Computed values

Within derived from HSE06, and from the study of self-trapping (r2SCAN, with the carrier's self-interaction removed), with any spin-orbit correction, ZnSeO4 (space group I-4) is found to have a theoretical band gap (including any spin-orbit correction) minus the self-trapped hole level depth of 3.21 eV.

K2HF (space group #166) was studied in derived from HSE06, and from the study of self-trapping (r2SCAN, with the carrier's self-interaction removed), with any spin-orbit correction, where its theoretical band gap (including any spin-orbit correction) minus the self-trapped hole level depth equals 0.31 eV.

Within derived from HSE06, and from the study of self-trapping (r2SCAN+rVV10, with the carrier's self-interaction removed), with any spin-orbit correction, Rb15GaBF4Br12Cl3 (space group #160) is found to have a theoretical band gap (including any spin-orbit correction) minus the self-trapped hole level depth of 1.82 eV.